DFT results

At the r2SCAN level, tetragonal Hf2NiGa in P4/mmm, tetragonal shows a density of states within about 0.2 eV of the Fermi level of 0.805 states/eV per atom, a mean Fermi velocity of 3.296 10⁵ m/s, a Drude plasma energy (mean over directions) of 4.496 eV, a Drude plasma energy (in the basal plane) of 4.385 eV, a Drude plasma energy (along c) of 4.711 eV and a resistivity times mean free path, ρλ (mean over directions) of 10.56 10⁻¹⁶ Ω m².